Simulation summary

HSE06 predicts that HgZnCuBS4 (I-4) has a ρ of 5.401 g/cm3, an average nearest-neighbor distance of 2.114 Å, a lattice constant a of 5.377 Å, a cell length c of 9.965 Å and a d_avg (S site to first-shell neighbours) of 1.934 Å.
PBEsol predicts that Tl2LiMnH6 (P-3m1) (at 4 GPa) has a ρ of 7.840 g/cm3, an average nearest-neighbor distance of 1.837 Å, a shortest Tl–neighbor distance in the first coordination shell of 2.466 Å, a maximum first-shell Tl–neighbour separation r_max of 2.693 Å and a ΔV/V_0 of -12.89 %.
PBEsol predicts that ordered TlGaSe0.25S0.25Te1.5 (Pm) has a ρ of 7.544 g/cm3, an average nearest-neighbor distance of 2.766 Å, a lattice constant a of 6.582 Å, a b of 4.222 Å, a cell length c of 15.75 Å and an angle β between the conventional lattice vectors a and c of 97.02 deg.
PBEsol predicts that In4Lu (P21/m) has a ρ of 8.896 g/cm3, an average nearest-neighbor distance of 3.140 Å, a lattice constant a of 4.416 Å, a b of 4.485 Å, a cell length c of 12.12 Å and an angle β between the conventional lattice vectors a and c of 99.40 deg.